Computed values

DFT-LDA gives intermetallic FeMo2 [P-3m1] (ordered P-3m1 structure with 50% unlike-atom pairs) a magnetic moment of 0.78 μB/atom.
vdW-DF2 predicts that Co7Ge2Si2 [P3m1] has a magnetic moment of 0.23 μB/atom.
TPSS predicts that chromium oxide (Cr2O3) [R-3c] has a magnetic moment of 0.00 μB/atom.
GGA-PBE gives cadmium iron telluride (CdFeTe2) [P-4m2] (biaxial ε∥ = +2%, (001) plane) a magnetic moment of 0.00 μB/atom.
DFT-LDA gives Co2SiO4 [Fd-3m] (biaxial ε∥ = -3%, (001) plane) a magnetic moment of 0.86 μB/atom.
vdW-DF predicts that BiFeO3 [P4mm] (-0.8% biaxial strain in the (001) plane) has a magnetic moment of 0.00 μB/atom. Experiment gives BiFeO3 (perovskite) a saturation moment per atom of 0.01 μB (in a saturating field, 5 K, weak ferromagnetism of canted antiferromagnet, epitaxial film, SQUID magnetometry).
PBE+U gives beryllium iron oxide (BeFe5O8) [F-43m] a magnetic moment of 1.00 μB/atom.
r2SCAN meta-GGA gives chromium manganese selenide (CrMnSe2) [P-3m1] (at p = 2.5 GPa) (remark: not the ground state) a magnetic moment of 2.00 μB/atom.
GGA-PBEsol gives MnFe2Pt3Ni6 [Pmm2] a magnetic moment of 1.19 μB/atom.
LAK predicts that gamma-Fe (remark: not the ground state) has a magnetic moment of 2.89 μB/atom. As measured, Fe (fcc, Fm-3m) has a saturation moment per atom of 2.5 μB (film, metastable fcc, epitaxial, high-spin, lattice constant 3.65 A).
GGA-PBE gives molybdenum iron boride (Mo3Fe3B) [Fd-3m] a magnetic moment of 0.01 μB/atom.
WC predicts that ReFe3N [Pm-3m] has a magnetic moment of 0.95 μB/atom.
PBE+U predicts that FePO3 [R3m] (biaxial ε∥ = -1.5%, (0001) plane) has a magnetic moment of 0.00 μB/atom.
optB88-vdW predicts that Ni3CdGe4O8 [Pm] (remark: not the ground state) has a magnetic moment of 0.37 μB/atom.
DFT-LDA gives WVO4 [Pnc2] a magnetic moment of 0.19 μB/atom.
LAK predicts that Mn4Ir3RhSi4 [Pm] has a magnetic moment of 1.29 μB/atom.
GGA-PBE predicts that barium cobalt tin sulfide (BaCoSnS4) [I-4] (cell parameters taken from BaCoSnSe4) has a magnetic moment of 0.43 μB/atom.
LAK predicts that iron indium aluminum boride (Fe4InAlB4) [Cmmm] (remark: not the ground state) has a magnetic moment of 0.62 μB/atom.
PBEsol+U gives Cd4Mn2S3Se3 [P3m1] a magnetic moment of 0.83 μB/atom.
MS2 gives cesium thallium manganese hydride (Cs2TlMnH6) [Fm-3m] a magnetic moment of 0.40 μB/atom.
GGA-PBEsol gives a sheet of WVS2Te2 (-1.5% biaxial strain in its plane) a magnetic moment of 0.07 μB/atom.
r2SCAN meta-GGA gives potassium cobalt selenide (KCo2Se2) [I4/mmm] (at p = 1.5 GPa) a magnetic moment of 0.85 μB/atom.
PBE+U gives cadmium chromium nickel oxide (CdCrNiO4) [Cmcm] a magnetic moment of 0.00 μB/atom.
GGA-PBE predicts that ilmenite TiFeO3 [R-3] (+4.5% shear strain between [1-100] and [0001]) has a magnetic moment of 0.80 μB/atom.